Simulation summary

At the PBEsol level, Co3Cu (Pmmn) shows a volume of 10.6 Å³/atom.
According to r2SCAN, LuGeSi (Cmcm) has a volume of 19.3 Å³/atom.
According to SOGGA, PdNi₃S₄ (P-43m) has a volume of 15.2 Å³/atom.
According to HSE06+D3, AuS2Cl (C2221) (-0.5% uniaxial strain along [100]) has a volume of 25.2 Å³/atom.
At the PBEsol level, TaPt6Sn (P4/mmm) shows a volume of 15.8 Å³/atom.
At the HSE06+D3 level, CSe2 (P42/mnm) (at 2 GPa) shows a volume of 26.5 Å³/atom.
At the r2SCAN level, Na4SrCSe (P-6m2) shows a volume of 24.4 Å³/atom.
According to rVV10, C18H12N2Te2 (C2) has a volume of 11.3 Å³/atom.